DFT results

DFT-r2SCAN predicts that Ge2N2O (space group Cmc2_1, orthorhombic) has a calculated band gap of 3.37 eV.

rSCAN predicts that MnSr2O3Cl (space group P4/nmm, tetragonal) (AFM, alternating (100) planes) has a largest spin moment on one atom of 3.623 μB.

DFT-r2SCAN predicts that SnHf4O10 (space group C2/m, monoclinic) (remark: doubtful: it includes the strain energy of another functional's geometry) has a formation energy of -3.40 eV per atom.

vdW-DF-cx predicts that GeSi2N4 (space group Pm, monoclinic) (ε_biax = -1% in the (001) plane) has an electron effective mass of 0.47 electron masses.

DFT (LDA) gives Ca3SiSe (space group Imma, orthorhombic) a calculated band gap of 0.36 eV.

PET-MAD-S 1.6 (machine-learned potential) gives MoTiN (space group I4_1md, tetragonal) (-1.2% uniaxial deformation along [100]) an energy relative to the unstrained cell of 2.151 meV/atom and a uniaxial stress, positive in tension of -4.670 GPa.

DFT-PBEsol gives InNi2Sb (space group Pmn2_1, orthorhombic) (under uniaxial strain of -4.5% in the [001] direction, other dimensions fixed) a mean distance to the nearest neighbour of 2.538 Å, a shortest distance from Sb to its first shell of neighbours of 2.507 Å and a longest distance from Sb to its first shell of neighbours of 2.626 Å.

PBE+D3(BJ) predicts that TiS2 (space group P63/mmc) has an energy relative to the Fd-3m structure of 133.9 meV/atom.

DFT-PBE gives NiFeB2 (space group Pmc2_1, orthorhombic) (remark: doubtful) a density of states within about 0.2 eV of the Fermi level of 0.278 states/eV per atom.

DFT-r2SCAN predicts that Al4P3As (space group Amm2, orthorhombic) (remark: doubtful: it includes the strain energy of another functional's geometry) has a formation energy of -0.71 eV per atom.

SCAN predicts that ZnCoNiSi (space group F-43m, cubic) (P = 6 GPa) has a density of states at the Fermi level of 0.629 states/eV per atom and a mean Fermi velocity of 5.004 10⁵ m/s.

rSCAN gives AlBN2 (space group P-6m2) a calculated smallest direct gap of 2.905 eV.